Simulation summary

Calculations on TaNbC2 (P-6m2) (at 20 GPa) with PET-OMAD-S (machine-learned potential) yield a lowest optical phonon at the zone centre (negative if imaginary) of 170.2 cm⁻¹.
With r2SCAN meta-GGA, we obtain for monoclinic aluminum orthoniobate (ε_[010] = -0.75%, uniaxial) a hole mass (harmonic mean over directions) of 2.920 m_e, an energy relative to the unstrained cell of 0.597 meV/atom and a uniaxial stress, positive in tension of -2.163 GPa.